Calculated properties

ordered PbS0.4Te0.6 (space group C2/m), point defect Se_Te (site 1 of 2), 1/9 substitution by HSE (remark: doubtful: it includes the strain energy of another functional's geometry) → substitution energy -0.26 eV
Ca1 Ga5 Sc4 (space group P4/mmm) by HSE (remark: doubtful: it includes the strain energy of another functional's geometry) → E_f -0.58 eV/atom